Formula, Case, Functional, Remark, "Q_Bader(Si), mean [e]", "Q_Bader(Hf), mean [e]", "Q_Bader(Zr), mean [e]", "Q_Bader(O), mean [e]"
antipolar orthorhombic (Pbca) Hf0.5Zr0.5O2 with Si on 3.12% of the cation sites and uncompensated vacancies on 3.12% of the O sites, "stress-free, one quasi-random Zr16Hf15SiO62 cell", r2SCAN+rVV10, an electronic state is unsure, 1.99, 2.72, 2.61, -1.36